Computed values

Al2CuCo (space group No. 160) by PET-OMat-S (machine-learned potential) -> VRH shear modulus G 49.45 GPa, Young's modulus (Voigt–Reuss–Hill average) 129.8 GPa, C11 168.7 GPa, C12 97.76 GPa, C13 67.17 GPa, C33 238.0 GPa